DFT results

With DFT-r2SCAN, we obtain for ScMg3Pt12 (space group P4/mmm) an interband ε2 (3 eV) of 14 and an interband ε2 (5 eV) of 6.5.
With DFT-r2SCAN, we obtain for Ba3SrAl8 (space group R3m) a bulk modulus of 46 GPa.
With r2SCAN shifted to the HSE06 gap, we obtain for monoclinic NaO6PuSr2 (space group P2_1/c) a refractive index at long wavelengths of 2.04, an electronic permittivity of 4.14, a refractive index at 589 nm of 2.12, a birefringence at long wavelengths of 0.019, a birefringence at 589 nm of 0.022 and a Abbe number of 16.
With DFT-r2SCAN, we obtain for tetragonal Ni9SiTi2 (space group P4/mmm) a unscreened plasma energy of free electrons of 1.93 eV, a least unscreened plasma energy over polarisations of 1.37 eV, a lowest plasmon of 14.19 eV, a plasmonic quality −ε1/ε2 at 633 nm of 0.18, a sunlight absorbed by an opaque piece of 36 % and a daylight through a 10 nm film of 13 %.
With r2SCAN+SOC, we obtain for C17H12ClN3O5 (space group P-1) a valence spin splitting of 0.00 meV, a valence spin splitting coefficient α of 0.00 eV Å, a conduction spin splitting of 0.00 meV and a conduction spin splitting coefficient α of 0.00 eV Å.
With r2SCAN+rVV10, we obtain for monoclinic C4H13Cl2N5O2 (space group C2/c) an electrons per atom (filled shells, C 2p) of 2.1, a band centre from the valence band top (filled shells, C 2p) of -6.05 eV, an electrons per atom (filled shells, H 1s) of 0.4, a band centre from the valence band top (filled shells, H 1s) of -7.45 eV, an electrons per atom (filled shells, O 2p) of 5.0 and a band centre from the valence band top (filled shells, O 2p) of -4.49 eV.
Calculations on cubic B12BaSn (space group Fm-3m) with DFT-r2SCAN yield a shear modulus of 109 GPa, a Young's modulus of 265 GPa, a Poisson ratio of 0.21, a density of 4.23 g/cm³, a hydrostatic bulk modulus of 153 GPa and a universal anisotropy index of 0.99.
With DFT-r2SCAN, we obtain for trigonal Al2Ge2Mg (space group P-3m1) an elastic constant (C11) of 145 GPa, an elastic constant (C12) of 50.9 GPa, an elastic constant (C13) of 27.5 GPa, an elastic constant (C33) of 111 GPa, an elastic constant (C44) of 27.1 GPa and an elastic constant (C14) of 0.1 GPa.
With DFT-r2SCAN, we obtain for tetragonal Al3MgRu2 (space group P4/mmm) a mean Bader charge (Mg) of 1.52 e, a mean Bader charge (Ru) of -2.72 e and a mean Bader charge (Al) of 1.30 e.
Calculations on rhombohedral Cu3O6Rh (space group R3) with DFT-r2SCAN yield an other spins edge below the valence band top of 0.05 eV and an other spins edge above the conduction band bottom of 0.20 eV.
With DFT-r2SCAN, we obtain for rhombohedral Ba3Ca2Mg7 (space group R-3m) a shear modulus of 11.1 GPa, a Young's modulus of 28.5 GPa, a Poisson ratio of 0.28, a density of 2.60 g/cm³, a hydrostatic bulk modulus of 22.0 GPa and a universal anisotropy index of 0.22.
Calculations on NiAs-type RhTe with DFT-r2SCAN yield an electrons per atom (filled shells, Rh 4d) of 8.3, a band centre from the Fermi level (filled shells, Rh 4d) of -2.72 eV, an electrons per atom (filled shells, Te 5s) of 1.8, a band centre from the Fermi level (filled shells, Te 5s) of -12.62 eV, an electrons per atom (filled shells, Te 5p) of 4.0 and a band centre from the Fermi level (filled shells, Te 5p) of -4.68 eV.
With DFT-r2SCAN, we obtain for L21 GeNi2Zn an electrons per atom (filled shells, Ni 3d) of 9.0, a band centre from the Fermi level (filled shells, Ni 3d) of -2.14 eV, an electrons per atom (filled shells, Zn 3d) of 10, a band centre from the Fermi level (filled shells, Zn 3d) of -7.92 eV, an electrons per atom (filled shells, Ge 4s) of 1.5 and a band centre from the Fermi level (filled shells, Ge 4s) of -10.13 eV.
With DFT-r2SCAN, we obtain for tetragonal IrLa2Pd3Sb4 (space group P-4m2) an interband ε2 (0.5 eV) of 61, an interband ε2 (0.75 eV) of 48, an interband ε2 (1 eV) of 28, an interband ε2 (1.25 eV) of 20, an interband ε2 (1.5 eV) of 15 and an interband ε2 (2 eV) of 16.
With DFT-r2SCAN, we obtain for rhombohedral Mg2Pd4ScY (space group R-3m) a width of hyperbolic range of 0.00 eV and a mean interband ε2 from 800 to 2500 nm of 18.
With DFT-r2SCAN, we obtain for monoclinic Ge4La3Ru2 (space group C2/m) an interband ε2 (3 eV) of 13 and an interband ε2 (5 eV) of 9.3.